DFT results

crystal	space group	theory	result
Ni₃Cu₃Zn	P6₃/m, hexagonal	r²SCAN	mean Bader charge on nickel atoms -0.07 e; mean Bader charge on copper atoms -0.03 e; mean Bader charge on zinc atoms 0.29 e
Sr5Ca5Mg2	C2/m	r²SCAN	mean Bader charge on strontium atoms 0.78 e; mean Bader charge on calcium atoms 0.08 e; mean Bader charge on magnesium atoms -2.17 e